Task: estimate the HSE06 ΔSCF on r2SCAN+rVV10 geometries result for a C atom (bonded to H, 2 C and Zr; one of 5 alike) of intact adsorbed ZrCp(NMe2)3 on bare, unpassivated amorphous InGaZnO₄ (coverage 0.86 per nm²) (remark: its lab check passed, but had no case like this; one small patch, and a learned potential made the glass; at best metastable, as a reacted form is lower).
Answer: C 1s core-level binding energy (CLBE, from the surface's pre-adsorption vacuum level, aligned to one measured peak) 290.90 eV

Q: What does hybrid DFT (HSE06) give for Li and Ta co-doped wurtzite AlN (4.17% and 4.17% of cation sites, respectively) (stress-free, one quasi-random Al44Li2Ta2N48 cell, single domain) (remark: not checked against measurements)?
A: The e33 is 1.78 C m⁻², the e31 is -0.61 C m⁻², the e15 is -0.29 C m⁻² and the e31,f piezoelectric coefficient of a substrate-clamped film is -1.22 C m⁻².

Q: What does ωB97M-V/SMD//B3LYP-D4 give for the aqueous cleavage of the Si-F bond of Si(OSiH3)3-F (a cluster model of fluorinated SiO2) by water (helped by NH4⁺) (3 further explicit waters, etchant at 1 mol/L, associative path) (remark: this method missed its lab check)?
A: The complexation free energy at 25 °C (reactant complex minus separated reactants) is 36.8 kJ mol⁻¹, the G_rel of the 1st TS (forming Si–O bond, 25 °C, zero at separated reactants) is 54.1 kJ mol⁻¹, the ΔG for forming the first intermediate, an adduct, from the separate reactants at 25 °C is 44.2 kJ mol⁻¹, the G(INT2, adduct) − G(separated reactants) at 25 °C is 67.5 kJ mol⁻¹, the Gibbs energy ΔG of the Si–F bond-breaking transition state TS3 at 25 °C referenced to infinitely separated reactants is 80.8 kJ mol⁻¹ and the Gibbs free energy change from the separated reactants to the product complex at 25 °C is 43.2 kJ mol⁻¹.

Q: What does ωB97M-V//ωB97X-D3(BJ) give for the ligand-exchange pathway from MoCl₄ + Zn(C₂H₅)₂ to Mo(C₂H₅)Cl₃ + Zn(C₂H₅)Cl in the gas phase?
A: The Eckart-barrier tunneling enhancement factor at the highest saddle point at 100 °C is 1, the Eckart-barrier tunneling enhancement factor at the highest saddle point at 200 °C is 1, the Eckart-barrier tunneling enhancement factor at the highest saddle point at 300 °C is 1 and the Eckart-barrier tunneling enhancement factor at the highest saddle point at 400 °C is 1.

Task: estimate the DFT (r2SCAN) result for Ru-for-Al substitution at the (211) twin boundary in θ-CuAl₂ (one solute atom per 0.74 nm²) (remark: not checked against measurements).
Answer: Rice-Wang change in cleavage work per impurity atom (negative when embrittling), impurity at its minimum-energy site on either cleaved surface 0.41 eV, work of separation with solute minus that without, per area (solute at the most stable site of either fracture surface) 0.09 J/m2 and FS segregation energy of the solute from a substitutional site in bulk CuAl₂, minimum-energy site on either fracture surface (negative = bound) -0.71 eV

Task: estimate the hybrid DFT (HSE06) result for oxygen vacancy (V_O) close to the interface between amorphous HfO₂ and amorphous InGaZnO₄ (2.4 Å into the amorphous InGaZnO4 from interface 1, at a site bonded to 1 Ga + 2 In + 1 Zn) (remark: one site in one model; one charge is only metastable; the glass itself may hold the carrier; includes a wider rearrangement of the stack; not converged with the cell's size; a lower structure may be missing; this method missed its lab check).
Answer: Fermi level above the amorphous HfO₂ VBM at which charge states +2 and 0 have equal formation energy 2.73 eV and CTL (+2/0) depth below the a-HfO₂ CBM 2.82 eV

Q: What does transition-state theory on optB88-vdW//r2SCAN+rVV10 give for tetrakis(dimethylamido)hafnium adsorbed on a full inhibitor layer of 1,3-dimethylimidazol-2-ylidene (bound by IMe → C5H7N2* + ½ H2; 3.4 per nm²) on bare Cu(111) surface (1.48 nm² cell, gas at 10 Pa) (remark: not checked against measurements; with estimated vibrations)?
A: The log10 of the equilibrium fractional coverage of the molecular (non-dissociated) precursor state at 250 °C, ignoring its reactions is -7.1.

Q: What does r2SCAN + a wind-force scattering model give for the jump of one solute In atom into a neighboring Ag vacancy in Ag (space group Fm-3m) (2.9 Å jump with fractional vector 0, 0.5, 0.5) (remark: this method missed its lab check)?
A: The electron-wind coefficient K = Z*_wind ρ for current along the jump (negative for a push along the electron flow) is -257 μΩ-cm.

Q: What does RPBE ΔSCF on r2SCAN+rVV10 geometries give for a C atom (bonded to O and Fe; the lower in binding energy of 2 such; one of 3 alike) of gaseous pentacarbonyliron (Fe(CO)5) (isolated molecule)?
A: The C 1s core ionization energy (vacuum-level reference, calibrated using one measured peak) is 293.44 eV and the C 1s BE shift from C with 4 bonded H neighbors in CH₄ vapor is 2.60 eV.

Task: estimate the r2SCAN+rVV10 result for Zn and Zr co-doped wurtzite AlN (12.5% and 12.5% of cation sites, respectively) (stress-free, one quasi-random Al36Zn6Zr6N48 cell, lowest unconstrained path found for polarization reversal in 48 formula units) (remark: not checked against measurements).
Answer: polarization switching barrier 72.8 meV per formula unit

Q: What does r2SCAN+rVV10 give for the reaction Si-CH3 + HF → Si-F + CH4 of one molecule with one Si-CH3 bond in organosilicate glass (SiCOH) with one methyl group to three Si (modelled as Si30C10O55H30) (at one 1.83 Å bond picked for a low transition state, with the attacked Si bonded to 3 O and 1 C, and the leaving C to 3 H and 1 Si at angles of 109°, 111° and 113° to the bond, in the product) (remark: the glass is a bond-switching model)?
A: The Si···F separation of the attacked centre and the guest molecule's F is 1.58 Å.

Q: What does B2GP-PLYP-D3(BJ)//ωB97X-D3(BJ) give for dissociative electron ionisation of an isolated CHF₂O molecule giving neutral CHF₂, O⁺ and 2 outgoing electrons (parent molecule: difluoromethoxy radical) (remark: not checked against measurements)?
A: The thermochemical onset at 0 K is 17.76 eV.

Q: What does ωB97M-V/SMD//B3LYP-D4 with 12 explicit outer waters plus a DLPNO-CCSD(T) correction found without them give for the aqueous equilibrium [Ga(HO2)(H2O)5]²⁺ ⇌ [Ga(HO2)(OH)(H2O)4]⁺ + H⁺ (ligand, in any protonation state: peroxide) (remark: the same calculation in ωB97M-V/SMD missed its lab check; the method's mean absolute error on like measurements is 1.9 log units)?
A: The −log₁₀ Ka (T = 25 °C) is 5.4.

Q: What does r2SCAN ΔSCF on r2SCAN+rVV10 geometries give for a C atom (in C8H10O2Ru; bonded to O and Ru, and to 3 Ru of the surface; one of 2 alike) of the adsorbed product of the step Ru(dmbd)(CO)3 → Ru(dmbd)(CO)2* + CO* (dmbd = 2,3-dimethylbutadiene) on pristine Ru(0001) (coverage 0.99 per nm²) (remark: its lab check passed, but had no case like this; the product may have lower forms)?
A: The binding energy of the C 1s photoemission line (zero at the Fermi level, calibrated using one measured line) is 285.18 eV.

Task: estimate the r2SCAN+rVV10 result for one CO2 molecule in amorphous SiO₂ structure of typical density obtained via bond-switching moves (remark: not checked against measurements; the glass is a bond-switching model).
Answer: solution energy at the most stable site (relative to the free gas, negative if bound, median of 5 cells) -0.49 eV and incorporation energy with zero-point correction at the most stable site (from the free gas, negative if exothermic, median over 5 cells) -0.48 eV

Task: estimate the HSE06 (relaxed in HSE06) result for the O-site N dopant in amorphous InGaZnO (In/Ga/Zn = 2/1/3) (at an O site originally bonded to Ga at 1.86 Å, Zn at 1.99 Å, Zn at 2.07 Å, In at 2.24 Å) (remark: a learned potential made the glass; not checked against measurements, and a related check on crystals missed; one site in one model).
Answer: reaction energy ΔE for V_O (charge 0) + ½N₂ → filled site (charge -1) with EF at the conduction band minimum (negative if favourable) 0.19 eV